Within r²SCAN, Ta7N9 in Immm is found to have a magnetic moment of 0.00 μB per atom.
Within r²SCAN, As1 Pt3 Te5 in P31m is found to have a volume of 24.9 Å³ per atom.
Within r2SCAN+rVV10, Mo1 S4 Ta2 Te2 in R-3m is found to have a shear modulus of 29 GPa and a Young's modulus of 72 GPa.
Ir1 Sn1 Ta1 in P42/mmc was studied in r²SCAN, where its density equals 13.71 g/cm³, its energy above competing phases equals 40 meV/atom and its cohesive energy equals 6.69 eV/atom.
Al8 As6 Se4 Zn1 in C222 was studied in r2SCAN+rVV10, where its calculated band gap equals 2.01 eV.
B1 O4 V1 in I-4 was studied in r2SCAN+rVV10, where its shear modulus equals 26 GPa and its Young's modulus equals 55 GPa.
Al1 As2 Ga1 Mg2 Te2 in Pm was studied in r2SCAN+rVV10, where its shear modulus equals 24 GPa and its Young's modulus equals 63 GPa.
Ca1 Fe1 Mo1 O24 P6 Sb2 (0001) in R3 was studied in r2SCAN+U, where its surface energy equals 0.90 J/m².
Within r²SCAN, Mn1 O14 Rb3 Rh2 Sn4 in P-1 is found to have an elongation of the equilibrium shape of 1.05, a flatness of the equilibrium shape of 2.29, a share of the equilibrium shape on its main form of face of 51 %, a mean surface energy of the equilibrium shape of 0.65 J/m², a formation energy of a 5 nm particle of -1.595 eV per atom and a sphericity of the equilibrium shape of 0.79.
Ge3 Li6 Pt8 Rh4 Si3 in C2/m was studied in r2SCAN+rVV10, where its density equals 12.44 g/cm³, its energy above competing phases equals 23 meV/atom, its cohesive energy equals 5.22 eV/atom and its states at Fermi level equals 0.21 per eV per atom.
Pr4O5Te in P-3m1 was studied in r²SCAN (remark: 4f moments left out), where its magnetic moment equals 0.00 μB per atom.
Cs3InS3 in C2/m was studied in r2SCAN+rVV10, where its volume equals 36.7 Å³ per atom.
The H interstitial in Al1 C6 Cs2 Mn1 N6 in Fm-3m was studied in the study of a defect (r2SCAN+rVV10, against HSE06's band edges, with one trapped carrier's self-interaction removed), where its defect's formation energy in mid-gap, under the growth that favours it equals 1.93 eV.
Within r2SCAN+U, La10Zn6O21 in P21 is found to have a formation energy of -3.05 eV per atom.
In experiments on Mn1 Te2 (cubic, Pa-3), the ordered moment is 5 μB (for Mn, 4.2 K). Mn1 Te2 in P-3m1 was studied in r2SCAN+U, where its largest atomic moment equals 4.08 μB, its magnetisation equals 0.44 T, its size of the spin polarisation at Fermi level equals 62 % and its lead of parallel spins over the best other order equals 59 meV per magnetic atom.
Within r²SCAN, Al1 Cd2 Cu3 in P4132 is found to have a density of 8.26 g/cm³, an energy above competing phases of 30 meV/atom, a cohesive energy of 3.01 eV/atom and a states at Fermi level of 0.30 per eV per atom.